formula	system	method	remark	result
cubic zinc-blende AlN with 8.33% of the cations substituted by B and 8.33% by Lu	stress-free, one quasi-random Al40B4Lu4N48 cell	r²SCAN+rVV10	-	cell volume divided by the number of cation sites 20.83 Å3
hydroxylated α-Al2O3(0001), with 15.3 bridging OH per nm²	F atom (in C5HF6O2, which has no bond to the surface; bonded to C; one of 6 alike) of reacted hexafluoroacetylacetone (enol) (split into C5HF6O2 (with no bond to the surface) and H (on O)), coverage 0.73 per nm²	HSE06 ΔSCF on r²SCAN+rVV10 geometries	its lab check passed, but had no case like this; other products may be lower	F 1s core-level binding energy (CLBE, from the surface's pre-adsorption vacuum level, aligned to one measured peak) 692.56 eV
tetragonal (P42/nmc) ZrO2 with Al on 12.5% of the cation sites and F on 6.25% of the anion sites	stress-free, one quasi-random Zr28Al4O60F4 cell	GGA-PBEsol	not checked against measurements	pseudocubic lattice parameter, shortest axis 5.028 Å; middle pseudocubic lattice parameter 5.060 Å; longest cell edge in the pseudocubic setting 5.201 Å
wurtzite AlN with Mg on 8.33% of the cation sites and Zr on 8.33% of the cation sites	stress-free, one quasi-random Al40Mg4Zr4N48 cell, lowest unconstrained path found for polarization reversal in 48 formula units	r²SCAN+rVV10	-	volume per cation at the transition state 22.16 Å3; c/a ratio at the transition state 1.578; calculated energy gap (at the transition state) 2.61 eV